First-principles data

Compound	Symmetry	System	Theory	Remark	Result
zinc-blende SiGe	F-43m	Y atom occupying a Si lattice site (Y_{Si}), ordered compound, not a random alloy, M_tot(q = 0) = 1 μB, M_tot(q = -1) = 0 μB	DD-r2SCAN	other motions may carry the capture; such barriers missed their lab check, and real ones can be far lower	Eb (Marcus), electron capture, q = 0 0.45 eV
hexagonal gallium(III) nitride	-	Li atom occupying a Ga lattice site (Li_{Ga}), total magnetic moment 3 μB for q = +1 and 2 μB for q = 0	r2SCAN	the same atoms are lower as another defect; the spin is unsure; the carrier changes its orbital on the way; one charge would lose its carrier to a band; from an extrapolated curve; such barriers missed their lab check, and real ones can be far lower	ΔEb for h⁺ capture (Marcus), initial charge state 0 0.12 eV
baddeleyite-type hafnium dioxide	-	complex of N at an interstitial site and H at an interstitial site (N_{i}–H_{i}), total magnetic moment 1 μB for q = -1 and 0 μB for q = -2, metastable configuration at q = -2	DD-r2SCAN	one charge is never the lowest (negative U); the same atoms are lower as another defect; the host also self-traps holes; such barriers missed their lab check, and real ones can be far lower	ΔEb for h⁺ capture (Marcus), initial charge state -2 0.40 eV
wurtzite AlN	P63mc	Ge on N's site, net spin 1 μB at charge +4 and 2 μB at charge +3	HSE06	one charge is never the lowest (negative U); an unsure charge correction; such barriers missed their lab check, and real ones can be far lower	Eb (Marcus), electron capture, q = +4 2.15 eV; classical hole trapping barrier from configuration-coordinate potential energy curves, defect charge +3 before capture 0.02 eV; ΔEb for h⁺ capture (Marcus), initial charge state +3 0.08 eV
α-quartz silicon dioxide	-	Mg atom occupying a Si lattice site (Mg_{Si}), total magnetic moment 1 μB for q = -1 and 0 μB for q = -2	HSE06	other motions may carry the capture; the carrier moves to other atoms on the way, and a lower barrier may exist; such barriers missed their lab check, and real ones can be far lower	ΔEb for h⁺ capture (Marcus), initial charge state -2 0.85 eV
corundum (aluminium oxide)	-	Cd atom occupying an Al lattice site (Cd_{Al}), total magnetic moment 1 μB for q = 0 and 0 μB for q = -1	DD-r2SCAN	such barriers missed their lab check, and real ones can be far lower	ΔEb for h⁺ capture (Marcus), initial charge state -1 0.16 eV
baddeleyite (zirconium oxide)	-	vacant O site (Va_{O}), on O bonded to 3 Zr at 2.09 Å on average, magnetization 0 μB per cell at charge +2 and 1 μB per cell at charge +1	HISS	such barriers missed their lab check, and real ones can be far lower	Eb (Marcus), electron capture, q = +2 0.08 eV
4H-SiC	P63mc	vacancy of C next to a vacancy of C, on the quasi-cubic site of C and the quasi-cubic site of C, net spin 1 μB at charge +1 and 0 μB at charge 0	HSE06	such barriers missed their lab check, and real ones can be far lower	Eb (Marcus), electron capture, q = +1 0.48 eV; classical hole trapping barrier from configuration-coordinate potential energy curves, defect charge 0 before capture 1.43 eV; ΔEb for h⁺ capture (Marcus), initial charge state 0 0.73 eV